HSE06 run on LuAlH4F2 in No. 139 finished: energy of formation = -1.43 eV/atom
MACE-MPA-0 (machine-learned potential) run on SrCa2Zn2 in No. 139 finished: energy of formation = -0.13 eV/atom
r2SCAN+rVV10 run on Cr2Rh5 in No. 15 (remark: doubtful: it includes the strain energy of another functional's geometry) finished: energy of formation = -0.01 eV/atom
PET-OMAD-S (machine-learned potential) run on Y2Ru4BCP2 in C2/m finished: energy of formation = -0.73 eV/atom
LDA run on ordered HgSe0.2Te0.8 in No. 82 (remark: doubtful: it includes the strain energy of another functional's geometry) finished: energy of formation = -0.16 eV/atom
HSE06 run on Ag2SiS3 in Cmc21 finished: energy of formation = -0.46 eV/atom
r²SCAN run on CsKS in No. 129 finished: energy of formation = -1.27 eV/atom
r²SCAN run on Fe2NiGa in No. 216 finished: energy of formation = -0.18 eV/atom